DFT results

- amorphous InGaZnO₄ (quenching rate = 270 K/ps) with one O atom replaced by Cl, at an O site originally bonded to Ga at 1.83 Å, Zn at 2.02 Å, In at 2.14 Å, In at 2.21 Å: HISS (remark: a learned potential made the glass; not checked against measurements; one site in one model) Fermi level, counted upwards from the conduction band minimum, at which the ion takes two electrons and parts into a neutral O vacancy and a distant ion (charge +1) -0.62 eV